Formula	Symmetry	Theory	Result	expt.
KGeSiH	#186	r²SCAN	density 2.79 g/cm³; energy above competing phases 7 meV/atom; cohesive energy 3.12 eV/atom	-
Zr<sub>2</sub>ReNi	#225	r²SCAN	density 10.29 g/cm³; cohesive energy 6.23 eV/atom; states at Fermi level 0.527 per eV per atom	-
Hg<sub>6</sub>(B<sub>3</sub>O<sub>6</sub>)(BO<sub>3</sub>)	#146	r²SCAN	density 7.31 g/cm³; cohesive energy 4.26 eV/atom	-
C15 CaAl2	Fd-3m	r²SCAN	density 2.46 g/cm³; cohesive energy 3.45 eV/atom; states at Fermi level 0.408 per eV per atom	density = 2.405 g/cm³ (X-ray density)
TlNbO<sub>3</sub>	#160	r2SCAN+rVV10	density 8.41 g/cm³; energy above competing phases 47 meV/atom; cohesive energy 5.85 eV/atom	-
RhAsTe	#198	r²SCAN	density 8.50 g/cm³; energy above competing phases 8 meV/atom; cohesive energy 4.08 eV/atom	RhAsTe (pyrite-type derivative): density = 8.66 g/cm³ (298 K, X-ray density)
SmThN<sub>2</sub>Br	#10	r²SCAN	density 7.74 g/cm³; energy above competing phases -2 meV/atom	-
Lu<sub>2</sub>BiAs	#194	r²SCAN	density 10.01 g/cm³; energy above competing phases 33 meV/atom; cohesive energy 4.72 eV/atom; states at Fermi level 0.16 per eV per atom	-
YOBr	#129	r2SCAN+rVV10	density 5.08 g/cm³; energy above competing phases -109 meV/atom; cohesive energy 6.16 eV/atom	-
AuSeCl	#14	r2SCAN+D4	density 6.64 g/cm³	-
CsW<sub>4</sub>S<sub>8</sub>	#2	r²SCAN	density 5.71 g/cm³; energy above competing phases 28 meV/atom; cohesive energy 5.25 eV/atom; states at Fermi level 0.11 per eV per atom	-
L10 CuAu	#123	r²SCAN	density 14.82 g/cm³; energy above competing phases -5 meV/atom; states at Fermi level 0.29 per eV per atom	CuAu (tetra-auricupride, P4/mmm): density = 15.03 g/cm³
CsAgBr2	Cmcm	optB86b-vdW	density 5.01 g/cm³; energy above competing phases -7 meV/atom	-
RbC<sub>4</sub>N<sub>3</sub>	#2	r²SCAN	density 1.89 g/cm³; cohesive energy 5.61 eV/atom	-
Li<sub>2</sub>PtP	#194	PBEsol	density 7.02 g/cm³; states at Fermi level 0.35 per eV per atom	-
CeThSb2N2	P4mm	r²SCAN	density 7.74 g/cm³; energy above competing phases -5 meV/atom; cohesive energy 5.47 eV/atom; states at Fermi level 0.26 per eV per atom	-